Relaxed structures from a DFT study of these cases:
- C on O's site with added H near the interface of amorphous HfO2 on amorphous InGa3Zn2O8
- C on O's site near the interface of amorphous HfO2 on amorphous InGa3Zn2O8

They can include metastable forms and reference structures, such as a clean host or a free molecule. Learned potentials proposed many of the starting structures, and made any amorphous part.

A periodic cell (CGa30HHf40In10O159Zn20, charge -1), relaxed in r2SCAN:
261
Lattice="11 0 0 0 11 0 0 0 25.96" pbc="T T T"
O 6.318 8.393 0.003
Ga 0.872 4.848 0.187
O 0.623 1.316 0.353
Ga 1.826 9.336 0.55
O 4.306 10.984 0.648
O 4.514 5.755 0.71
O 0.605 7.984 0.768
O 10.271 5.821 0.938
O 3.475 8.464 0.905
Zn 4.775 1.887 0.988
In 9.72 2.445 1.075
O 7.691 9.976 1.328
Zn 7.276 0.86 1.723
O 1.836 5.5 1.671
O 7.172 5.858 1.706
Zn 7.087 7.972 1.795
In 9.778 9.842 1.829
O 1.016 10.347 1.911
Ga 1.383 1.286 2.117
O 3.144 2.014 2.148
O 6.244 2.588 2.131
Ga 4.515 9.771 2.092
Zn 5.772 4.54 2.189
Ga 0.508 6.763 2.261
O 9.059 7.795 2.294
O 0.57 3.027 2.355
In 3.473 6.769 2.448
O 9.334 0.881 2.471
O 8.884 3.721 2.539
Ga 8.89 5.603 2.523
Zn 2.618 3.829 2.659
O 5.243 8.074 2.856
O 5.754 0.05 2.993
O 1.697 7.858 3.138
O 4.222 4.892 3.334
O 3.319 10.165 3.439
O 10.578 5.791 3.545
Zn 4.028 0.997 3.695
Zn 7.615 2.797 3.661
Ga 1.485 9.664 3.72
Ga 0.144 4.057 3.874
O 1.166 0.762 4.043
O 10.304 9.66 3.965
O 8.146 6.085 4.248
In 10.081 0.801 4.527
O 1.884 4.255 4.509
In 9.075 7.956 4.467
Ga 6.74 10.658 4.48
Ga 5.475 7.878 4.717
O 7.122 8.894 4.651
O 3.476 6.9 4.823
O 8.001 1.007 4.915
O 6.515 3.651 4.935
O 10.205 2.967 5.014
Ga 3.43 5.056 5.11
O 3.668 1.978 5.239
Ga 7.22 5.197 5.534
O 1.623 9.321 5.568
O 5.912 6.453 5.751
O 5.883 0.225 5.993
In 1.893 1.267 6.018
Zn 5.062 2.938 6.095
Ga 2.775 8.031 6.084
O 4.574 8.694 6.292
O 9.768 7.914 6.407
O 10.839 0.32 6.553
Zn 0.033 9.318 6.687
Ga 7.469 1.125 6.8
Ga 10.377 3.434 6.803
O 4.018 4.55 6.766
O 10.62 5.215 7.089
Ga 4.737 10.365 7.109
O 8.049 5.117 7.185
O 1.008 2.68 7.284
O 3.029 0.018 7.371
O 9.068 2.253 7.489
O 6.302 2.384 7.456
Zn 5.697 7.239 7.461
Ga 9.161 6.597 7.551
O 2.06 7.449 7.67
O 8.331 10.714 7.761
Ga 9.917 0.634 8.215
Zn 0.95 5.883 8.198
O 7.489 7.614 8.159
O 5.775 10.228 8.591
In 7.743 3.636 8.745
Ga 4.187 4.701 8.669
O 0.369 9.803 8.656
Ga 7.477 9.354 8.81
O 4.569 6.73 8.927
Ga 2.168 10.368 8.877
Zn 1.691 2.701 8.991
Zn 5.405 1.727 9.082
O 3.696 2.919 9.063
O 10.254 6.884 9.138
O 5.95 4.617 9.291
Ga 2.861 7.425 9.412
O 2.384 5.496 9.534
O 3.413 9.213 9.573
O 7.186 1.954 9.811
O 1.891 0.81 9.924
O 9.554 3.915 9.864
Ga 10.719 8.63 9.99
O 9.91 0.957 10.068
O 8.94 9.207 10.158
In 6.343 6.503 10.263
Ga 9.644 5.663 10.505
O 6.458 8.797 10.49
Ga 4.905 9.925 10.536
O 4.772 0.742 10.578
O 1.346 7.837 10.591
O 1.321 3.161 10.806
Ga 8.265 1.212 10.97
Zn 0.5 0.427 11.149
In 3.322 2.079 11.111
Ga 1.949 4.919 11.364
C 8.02 5.918 11.433
O 3.604 4.086 11.703
O 0.081 5.306 11.664
Ga 7.868 9.178 11.684
O 0.077 9.618 11.845
In 10.447 3.127 11.9
O 5.026 6.641 11.956
H 8.083 6.688 12.2
O 7.587 10.949 12.162
O 4.604 9.489 12.318
O 8.423 2.314 12.458
Zn 7.794 4.258 12.466
Ga 1.15 8.092 12.471
Ga 4.865 4.984 12.614
O 2.097 6.377 12.801
O 2.969 1.092 12.896
O 0.128 1.307 12.883
Zn 5.686 8.093 13.104
O 7.643 8.314 13.238
O 6.107 3.829 13.306
O 1.22 3.749 13.426
O 10.626 7.46 13.419
Zn 10.358 10.482 13.422
Zn 3.467 10.303 13.528
O 9.553 4.303 13.732
Hf 0.197 5.534 13.823
O 2.163 8.701 13.994
Hf 7.389 0.998 14.054
Hf 1.781 2.04 14.143
O 4.206 5.266 14.382
Zn 9.046 7.727 14.476
Hf 3.158 6.949 14.629
O 8.829 10.796 14.626
O 4.95 7.921 14.903
O 5.696 1.875 14.979
O 0.253 10.486 15.127
O 6.181 10.499 15.23
O 8.535 2.209 15.312
Hf 5.268 3.823 15.264
O 1.607 5.765 15.301
O 3.048 10.859 15.377
O 3.167 2.879 15.496
O 10.019 5.952 15.611
O 7.039 4.958 15.712
O 0.684 1.882 15.844
Hf 8.914 4.209 15.756
Hf 9.944 0.834 16.071
O 8.062 7.973 16.077
Hf 1.576 9.443 16.127
Hf 4.731 0.568 16.286
Hf 6.196 8.744 16.334
O 2.722 7.689 16.558
O 10.986 8.094 16.783
O 10.958 4.028 16.949
Hf 0.618 6.162 17.016
Hf 1.885 2.973 17.178
O 5.278 3.99 17.269
O 4.743 9.752 17.457
O 9.921 10.396 17.522
O 5.501 7.182 17.584
O 6.044 1.152 17.728
O 8.436 4.275 17.726
Hf 9.095 8.481 17.79
O 3.514 1.768 17.869
O 9.574 1.841 17.861
Hf 6.775 5.534 17.875
O 2.095 10.126 17.878
O 2.152 4.836 17.976
O 7.341 9.564 18.027
Hf 3.683 8.06 18.386
O 1.062 1.785 18.655
O 8.212 6.805 18.674
Hf 10.092 3.636 18.847
Hf 5.278 2.758 18.895
O 10.758 5.746 18.87
O 1.702 7.537 19.017
Hf 10.176 0.457 19.23
Hf 2.699 0.472 19.337
Hf 6.57 10.987 19.35
O 6.164 4.658 19.571
O 3.868 6.387 19.625
O 10.129 8.397 19.57
O 6.986 2.061 19.863
Hf 1.807 5.63 19.891
O 4.674 0.918 20.02
O 3.455 9.414 20.003
O 8.895 4.497 20.244
O 0.829 10.731 20.184
O 8.479 10.801 20.152
O 0.758 3.921 20.309
Hf 9.464 6.466 20.428
O 9.895 2.085 20.457
O 4.152 3.424 20.46
Hf 0.928 8.735 20.528
O 6.226 9.785 21.01
O 2.376 1.581 21.148
Hf 4.741 5.312 21.207
Hf 7.621 3.312 21.296
O 0.409 6.759 21.267
O 8.086 7.678 21.323
Hf 0.583 2.329 21.519
O 2.674 5.598 21.731
Hf 4.414 9.048 21.849
Hf 8.19 9.614 21.848
Hf 4.203 2.01 22.045
O 5.321 7.188 21.992
O 10.325 9.456 21.962
O 6.63 4.906 22.06
O 2.319 8.431 22.093
O 9.139 5.688 22.442
O 6.218 2.152 22.509
O 4.222 10.956 22.521
O 4.231 3.982 22.925
O 8.688 2.837 22.954
Hf 7.269 6.674 22.952
O 0.471 3.491 23.127
Hf 1.653 6.76 23.07
O 0.456 0.941 23.222
O 7.282 8.695 23.522
O 8.731 10.76 23.514
Hf 10.725 10.157 23.775
Hf 9.644 4.4 23.899
O 3.175 1.704 24.03
O 0.349 8.192 23.959
O 4.303 8.915 24.002
Hf 7.103 2.197 24.401
O 3.125 6.371 24.388
O 0.331 5.786 24.504
O 5.819 5.973 24.468
Hf 3.932 10.844 24.556
O 6.08 0.298 24.659
Hf 1.269 2.191 24.658
O 8.521 6.486 24.717
Hf 4.152 4.495 24.819
O 1.921 10.265 24.938
O 8.049 3.89 25.12
Hf 7.525 9.983 25.166
O 5.427 2.998 25.398
Hf 10.207 7.352 25.397
Hf 4.664 7.459 25.362
O 10.685 3.493 25.521
O 2.34 3.824 25.476
O 9.639 9.407 25.534
Zn 7.196 5.456 25.818
O 8.21 1.239 25.864

A periodic cell (CGa30HHf40In10O159Zn20, charge -1), relaxed in r2SCAN:
261
Lattice="11 0 0 0 11 0 0 0 25.96" pbc="T T T"
O 6.304 8.405 0.016
Ga 0.858 4.844 0.188
O 0.61 1.309 0.346
Ga 1.813 9.337 0.541
O 4.321 0.007 0.649
O 4.423 5.832 0.633
O 0.563 8.008 0.791
O 10.267 5.824 0.945
O 3.469 8.492 0.883
Zn 4.814 1.914 1.011
In 9.709 2.428 1.064
O 7.702 9.973 1.332
Zn 7.281 0.83 1.743
O 1.826 5.483 1.672
O 7.119 5.779 1.778
Zn 7.057 7.94 1.793
In 9.78 9.824 1.82
O 1.02 10.35 1.915
Ga 1.391 1.279 2.106
O 3.153 2.009 2.143
Ga 4.508 9.761 2.072
O 6.314 2.498 2.195
O 0.578 3.012 2.344
Ga 0.531 6.758 2.265
O 9.008 7.772 2.286
In 3.505 6.736 2.394
O 9.344 0.88 2.495
Ga 8.896 5.626 2.508
O 8.945 3.732 2.559
Zn 2.601 3.813 2.657
Zn 5.97 4.393 2.676
O 5.235 8.055 2.852
O 5.751 10.997 3.01
O 1.743 7.846 3.114
O 4.199 4.869 3.343
O 3.326 10.158 3.435
O 10.588 5.808 3.548
Zn 4.048 0.984 3.671
Zn 7.828 2.689 3.747
Ga 1.513 9.642 3.708
Ga 0.098 4.045 3.84
O 10.311 9.628 3.947
O 1.182 0.758 4.049
O 8.174 6.079 4.259
In 10.113 0.748 4.543
O 1.841 4.22 4.515
In 9.071 7.952 4.468
Ga 6.735 10.637 4.497
O 6.512 3.729 4.739
Ga 5.456 7.863 4.71
O 7.115 8.874 4.672
O 3.471 6.883 4.832
O 8.02 0.979 4.938
O 10.149 2.958 4.995
Ga 3.374 5.045 5.105
O 3.702 1.981 5.21
Ga 7.232 5.208 5.53
O 1.62 9.299 5.557
O 5.917 6.447 5.749
O 5.898 0.218 6.015
In 1.927 1.28 6.001
Zn 5.098 2.967 6.022
Ga 2.772 8.015 6.084
O 4.57 8.686 6.289
O 9.769 7.905 6.409
O 10.859 0.305 6.559
O 4.03 4.539 6.741
Zn 0.045 9.297 6.693
Ga 7.479 1.099 6.836
Ga 10.38 3.419 6.785
O 10.615 5.199 7.095
Ga 4.739 10.351 7.111
O 8.05 5.091 7.171
O 1.022 2.687 7.255
O 3.033 0.015 7.361
O 6.329 2.431 7.386
O 9.087 2.232 7.491
Ga 9.165 6.582 7.546
Zn 5.698 7.249 7.453
O 2.052 7.445 7.672
O 8.349 10.683 7.761
Ga 9.932 0.609 8.222
Zn 0.942 5.876 8.205
O 7.495 7.587 8.162
Ga 4.186 4.7 8.647
O 5.783 10.187 8.583
In 7.755 3.624 8.74
O 0.367 9.797 8.658
Ga 7.488 9.329 8.814
O 4.57 6.712 8.912
Ga 2.17 10.363 8.869
Zn 5.39 1.791 9.047
Zn 1.673 2.696 8.979
O 3.683 2.922 9.04
O 10.254 6.874 9.138
O 5.946 4.581 9.296
Ga 2.861 7.418 9.411
O 2.381 5.492 9.531
O 3.415 9.208 9.561
O 7.21 1.871 9.707
O 1.882 0.808 9.909
O 9.543 3.91 9.867
Ga 10.721 8.624 9.995
O 9.912 0.947 10.072
O 8.941 9.193 10.164
In 6.336 6.486 10.258
O 4.769 0.753 10.525
Ga 9.638 5.66 10.507
O 6.46 8.782 10.491
Ga 4.917 9.933 10.515
O 1.348 7.833 10.59
O 1.312 3.155 10.793
Ga 8.251 1.201 10.95
In 3.314 2.072 11.097
Zn 0.503 0.423 11.151
Ga 1.942 4.91 11.361
C 8.014 5.916 11.432
O 3.598 4.077 11.694
O 0.074 5.296 11.66
Ga 7.863 9.171 11.688
O 0.076 9.613 11.843
In 10.437 3.116 11.898
O 5.013 6.638 11.944
H 8.071 6.692 12.193
O 7.575 10.946 12.152
O 4.613 9.509 12.302
O 8.399 2.318 12.425
Zn 7.788 4.262 12.474
Ga 1.144 8.085 12.471
Ga 4.85 4.984 12.611
O 2.089 6.369 12.8
O 2.953 1.084 12.875
O 0.115 1.302 12.88
Zn 5.672 8.094 13.09
O 7.634 8.308 13.242
O 6.096 3.832 13.301
O 1.215 3.74 13.417
O 10.617 7.45 13.41
Zn 10.345 10.476 13.417
Zn 3.461 10.298 13.518
O 9.547 4.288 13.729
Hf 0.189 5.525 13.818
O 2.159 8.7 13.986
Hf 7.368 0.99 14.051
Hf 1.778 2.03 14.141
O 4.195 5.267 14.38
Zn 9.037 7.708 14.482
Hf 3.144 6.947 14.63
O 8.816 10.796 14.619
O 4.935 7.925 14.89
O 5.68 1.878 14.975
O 0.239 10.489 15.123
O 6.167 10.505 15.222
O 8.515 2.207 15.302
Hf 5.261 3.826 15.263
O 1.591 5.763 15.299
O 3.028 10.874 15.36
O 3.155 2.877 15.491
O 9.998 5.957 15.598
O 7.03 4.957 15.707
O 0.666 1.888 15.835
Hf 8.904 4.205 15.759
Hf 9.928 0.837 16.064
O 8.044 7.977 16.076
Hf 1.563 9.45 16.124
Hf 4.712 0.574 16.285
Hf 6.178 8.748 16.327
O 2.704 7.694 16.553
O 10.967 8.101 16.776
O 10.936 4.035 16.942
Hf 0.597 6.171 17.012
Hf 1.866 2.979 17.172
O 5.263 3.995 17.266
O 4.718 9.754 17.436
O 9.9 10.403 17.518
O 5.483 7.187 17.575
O 6.024 1.156 17.727
O 8.419 4.281 17.726
Hf 9.073 8.49 17.79
O 3.495 1.777 17.866
O 9.558 1.85 17.854
Hf 6.759 5.541 17.875
O 2.074 10.145 17.869
O 2.133 4.843 17.968
O 7.317 9.57 18.026
Hf 3.667 8.064 18.385
O 1.042 1.796 18.649
O 8.192 6.813 18.673
Hf 10.075 3.644 18.848
Hf 5.261 2.767 18.897
O 10.736 5.753 18.862
O 1.685 7.545 19.007
Hf 10.16 0.468 19.225
Hf 2.682 0.484 19.338
Hf 6.556 10.998 19.355
O 6.149 4.666 19.57
O 3.853 6.399 19.625
O 10.108 8.404 19.566
O 6.971 2.069 19.862
Hf 1.789 5.638 19.883
O 4.658 0.927 20.015
O 3.439 9.426 19.993
O 0.812 10.74 20.177
O 8.467 10.806 20.151
O 0.738 3.93 20.303
O 8.881 4.505 20.251
Hf 9.444 6.474 20.43
O 9.878 2.093 20.456
O 4.142 3.435 20.463
Hf 0.909 8.743 20.521
O 6.212 9.796 21.017
O 2.358 1.598 21.143
Hf 4.722 5.326 21.218
Hf 7.601 3.322 21.3
O 0.39 6.765 21.254
O 8.066 7.68 21.326
Hf 0.565 2.342 21.52
O 2.65 5.598 21.718
Hf 4.394 9.064 21.848
Hf 8.177 9.614 21.849
O 5.302 7.201 22.006
O 10.315 9.455 21.959
Hf 4.184 2.031 22.052
O 6.617 4.918 22.058
O 2.296 8.438 22.082
O 6.202 2.166 22.512
O 9.129 5.704 22.457
O 4.206 10.978 22.517
O 4.22 4.002 22.934
O 8.665 2.855 22.962
Hf 7.263 6.672 22.973
O 0.45 3.501 23.129
Hf 1.629 6.763 23.059
O 0.442 0.946 23.216
O 7.287 8.69 23.537
O 8.724 10.761 23.509
Hf 10.715 10.159 23.772
Hf 9.616 4.411 23.922
O 3.159 1.718 24.027
O 0.331 8.193 23.966
O 4.283 8.947 23.985
O 3.119 6.391 24.331
Hf 7.089 2.199 24.407
O 0.316 5.791 24.513
O 5.824 5.974 24.474
O 6.075 0.305 24.649
Hf 3.924 10.865 24.56
Hf 1.253 2.195 24.653
Hf 4.136 4.516 24.841
O 8.499 6.448 24.755
O 1.908 10.276 24.935
O 8.039 3.876 25.154
Hf 7.52 9.992 25.172
Hf 4.655 7.475 25.329
O 5.421 3.013 25.41
Hf 10.184 7.348 25.4
O 10.673 3.492 25.524
O 2.323 3.829 25.472
O 9.627 9.408 25.529
O 8.211 1.224 25.856
Zn 7.123 5.401 25.881

A periodic cell (CGa30HHf40In10O159Zn20, charge -1), relaxed in r2SCAN:
261
Lattice="11 0 0 0 11 0 0 0 25.96" pbc="T T T"
O 6.289 8.334 0.01
Ga 0.856 4.794 0.223
O 0.619 1.298 0.376
Ga 1.812 9.313 0.561
O 4.513 5.702 0.74
O 4.262 10.961 0.658
O 0.534 8.01 0.802
O 3.457 8.425 0.914
Zn 4.763 1.861 0.987
O 10.266 5.793 0.963
In 9.708 2.424 1.09
O 7.684 9.932 1.319
Zn 7.273 0.833 1.699
O 1.836 5.49 1.686
O 7.178 5.845 1.712
Zn 7.077 7.95 1.802
In 9.78 9.799 1.822
O 1.039 10.338 1.931
Ga 1.402 1.285 2.113
O 6.223 2.605 2.133
Zn 5.715 4.552 2.103
Ga 4.498 9.758 2.094
O 3.156 2.014 2.163
Ga 0.514 6.76 2.269
O 9.04 7.771 2.327
O 0.59 3.042 2.353
O 9.336 0.844 2.454
Ga 8.891 5.6 2.541
In 3.475 6.748 2.483
O 8.895 3.711 2.566
Zn 2.65 3.82 2.716
O 5.238 8.074 2.865
O 5.768 0.052 2.951
O 1.716 7.855 3.139
O 4.245 4.885 3.383
O 3.349 10.172 3.481
Zn 7.546 2.852 3.64
O 10.589 5.801 3.566
Zn 4.072 1.013 3.711
Ga 1.508 9.662 3.728
Ga 0.169 4.072 3.865
O 1.177 0.778 4.029
O 10.298 9.652 3.971
O 8.162 6.07 4.281
Ga 6.758 10.684 4.443
In 10.088 0.81 4.491
In 9.065 7.958 4.497
O 1.896 4.268 4.565
Ga 5.463 7.91 4.724
O 7.115 8.923 4.676
O 8.014 1.039 4.883
O 3.482 6.887 4.852
O 10.275 2.98 5.035
O 6.597 3.605 5.084
O 3.687 2.099 5.19
Ga 3.47 5.04 5.178
Ga 7.218 5.223 5.573
O 1.606 9.291 5.567
O 5.912 6.485 5.748
O 5.829 0.344 5.882
In 1.897 1.399 5.953
Ga 2.763 8.016 6.097
Zn 5.071 2.938 6.189
O 4.569 8.731 6.298
O 10.854 0.375 6.497
O 9.731 7.936 6.456
Ga 7.444 1.188 6.728
Zn 0.016 9.346 6.668
Ga 10.444 3.482 6.803
O 4.093 4.567 6.857
Ga 4.71 10.445 7.023
O 3.009 0.12 7.27
O 1.056 2.726 7.321
O 7.935 5.245 7.288
O 10.527 5.223 7.294
O 9.095 2.386 7.533
Zn 5.673 7.265 7.457
O 6.338 2.401 7.568
Ga 9.098 6.689 7.668
O 2.064 7.396 7.663
O 8.339 10.828 7.669
Ga 9.952 0.696 8.127
O 7.414 7.727 8.223
Zn 0.895 5.932 8.337
O 5.805 10.544 8.466
O 0.423 9.846 8.599
In 7.725 3.671 8.715
Ga 4.254 4.705 8.813
Ga 7.441 9.524 8.796
Ga 2.193 10.413 8.777
Zn 1.811 2.695 9.014
O 4.611 6.701 8.953
O 3.825 2.887 9.124
Zn 5.593 1.492 9.174
O 10.17 6.969 9.257
O 3.512 9.242 9.295
Ga 2.89 7.441 9.386
O 2.407 5.477 9.55
O 6.03 4.652 9.632
O 2.091 0.808 9.937
O 10.136 1.103 9.924
O 7.319 1.984 10.036
Ga 10.723 8.774 10.005
O 8.934 9.452 9.989
In 6.42 6.707 10.303
O 8.881 4.3 10.444
O 6.365 9.043 10.419
O 1.405 7.843 10.522
Ga 4.732 9.931 10.596
O 4.96 0.727 10.831
O 1.208 3.184 10.771
Ga 9.518 6.048 10.838
Ga 8.583 1 10.949
Zn 0.645 0.52 11.133
In 3.45 2.091 11.143
Ga 1.895 4.895 11.356
Zn 7.319 3.486 11.582
O 3.586 4.123 11.651
O 0.053 5.392 11.67
C 8.124 7.061 11.68
Ga 7.878 9.009 11.689
O 0.249 9.654 11.752
O 5.021 6.769 11.906
In 10.365 3.209 11.996
O 3.824 9.29 12.079
O 8.596 10.687 12.262
O 8.525 2.187 12.383
Ga 1.315 8.147 12.426
Ga 4.785 5.119 12.539
H 7.839 6.538 12.601
O 2.161 6.398 12.822
O 3.02 1.149 12.937
O 0.188 1.341 12.851
O 6.191 4.038 12.975
Zn 5.262 8.312 13.056
O 6.605 9.649 13.075
Zn 10.306 10.528 13.316
O 1.34 3.833 13.36
O 10.735 7.541 13.457
Zn 3.32 10.323 13.554
O 9.719 4.307 13.739
Hf 0.276 5.594 13.838
Hf 7.216 0.311 14.035
Hf 1.736 2.094 14.09
O 2.156 8.631 14.127
O 4.294 5.218 14.374
O 5.795 1.858 14.697
Hf 3.183 6.891 14.719
Zn 9.579 7.823 14.942
O 4.919 7.93 14.931
O 8.736 10.559 14.948
Hf 5.615 3.855 15.031
O 0.251 10.478 15.026
O 8.686 2.178 15.321
O 1.674 5.656 15.362
O 3.136 10.748 15.445
O 3.234 2.635 15.504
O 5.96 10.504 15.47
O 7.195 4.959 15.578
O 10.126 5.936 15.635
Hf 9.052 4.108 15.695
O 0.687 1.869 15.812
O 8.022 7.963 16.029
Hf 9.921 0.801 16.095
Hf 4.598 0.96 16.139
Hf 1.559 9.448 16.093
Hf 6.148 8.718 16.46
O 2.675 7.649 16.617
O 10.938 8.071 16.668
O 10.971 3.991 16.963
O 5.415 3.797 17.061
Hf 0.683 6.139 17.07
Hf 1.861 2.931 17.173
O 5.45 7.045 17.504
O 10.002 10.329 17.566
O 5.926 1.102 17.67
O 8.452 4.221 17.665
Hf 6.804 5.47 17.789
Hf 9.085 8.448 17.801
O 3.473 1.776 17.892
O 9.528 1.763 17.911
O 2.111 10.095 17.865
O 2.159 4.785 18.024
O 7.405 9.537 17.99
O 4.896 9.581 17.976
Hf 3.641 8.002 18.444
O 8.187 6.76 18.64
O 1.039 1.8 18.655
Hf 5.252 2.739 18.843
Hf 10.05 3.575 18.836
O 10.724 5.689 18.865
O 1.615 7.458 18.989
Hf 2.614 0.439 19.331
Hf 10.023 0.368 19.287
Hf 6.354 10.833 19.251
O 6.038 4.667 19.436
O 10.107 8.343 19.563
O 3.815 6.389 19.687
O 6.891 2.006 19.832
Hf 1.75 5.567 19.932
O 4.58 0.856 20.017
O 3.192 9.345 20.108
O 8.317 10.725 20.136
O 8.815 4.449 20.205
O 0.738 10.712 20.178
O 0.677 3.879 20.345
O 4.127 3.371 20.441
Hf 9.43 6.408 20.415
O 9.794 2.042 20.499
Hf 0.94 8.704 20.532
O 6.103 9.668 20.983
O 2.316 1.544 21.174
Hf 4.722 5.244 21.185
Hf 7.634 3.175 21.282
O 0.379 6.717 21.267
O 8.032 7.609 21.303
Hf 0.518 2.268 21.532
O 2.634 5.527 21.756
Hf 8.082 9.549 21.823
Hf 4.326 8.971 21.879
O 10.244 9.416 21.934
Hf 4.175 1.942 22.009
O 6.626 4.824 21.975
O 5.271 7.107 22.024
O 2.246 8.369 22.175
O 9.118 5.622 22.43
O 6.201 2.079 22.506
O 4.18 10.895 22.525
O 4.224 3.917 22.909
Hf 7.224 6.594 22.93
O 8.674 2.763 22.976
O 0.445 3.441 23.137
Hf 1.601 6.684 23.088
O 0.393 0.889 23.242
O 7.217 8.617 23.512
O 8.648 10.701 23.492
Hf 10.64 10.099 23.743
Hf 9.617 4.353 23.901
O 3.147 1.663 24.028
O 0.285 8.139 23.957
O 4.27 8.866 24.021
Hf 7.082 2.146 24.401
O 3.094 6.313 24.408
O 0.3 5.738 24.534
O 5.79 5.905 24.468
Hf 3.898 10.807 24.561
O 6.051 0.25 24.681
Hf 1.245 2.142 24.659
O 8.497 6.447 24.703
Hf 4.125 4.433 24.791
O 1.903 10.229 24.947
O 8.008 3.861 25.102
Hf 7.48 9.908 25.155
O 5.402 2.952 25.396
Hf 10.172 7.307 25.406
Hf 4.632 7.401 25.366
O 10.657 3.457 25.531
O 2.314 3.779 25.481
O 9.586 9.363 25.514
Zn 7.184 5.432 25.822
O 8.194 1.222 25.876
